Calculated properties

According to r2SCAN, the monoclinic NbTa2HfC4(010) surface (space group C2/m) (film 7.9 angstroms in thickness) has a surface formation energy of 3.52 J m⁻².
At the PBE level, the tetragonal AlRu2Ti(110) surface (space group P4/mmm) (film 10.7 angstroms in thickness) (remark: doubtful: it includes the strain energy of another functional's geometry) shows a surface formation energy of 2.34 J m⁻².
At the PBEsol level, the rhombohedral ordered In0.2Ga0.4Al0.4As(11-20) surface (space group R3m) (film 4.1 angstroms in thickness) shows a surface formation energy of 0.56 J m⁻².
At the PBEsol level, the rhombohedral TiSiC2(11-20) surface (space group R3m) (film 9.5 angstroms in thickness) shows a surface formation energy of 2.08 J m⁻².